Calculated properties

Within a mean-field microkinetic model on optB88-vdW//rev-vdW-DF2 (worse than guessing on published processes), thermal ALD of Rh on Rh(100) from Rh(cod)Cp, then HCOOH (doses: 10 Pa for 2 s then 100 Pa for 10 s, with 5 s purges, cod: 1,5-cyclooctadiene) (remark: this model missed its lab check; the model has no sink for the precursor's carbon, so any that stays limits growth; self-limited growth, with solid C favoured; the cycles swing, perhaps falsely, and their mean is taken) is found to have a net growth per cycle (GPC) of Rh at 400 °C of 0.21 atoms/nm².